Simulation summary

DFT (r2SCAN) predicts that RaPaO2N (space group P4/mmm) has a nearest neighbours (Pa–N) of 2.18 Å, a nearest neighbours (Pa–O) of 2.25 Å and a nearest neighbours (Ra–O) of 3.14 Å.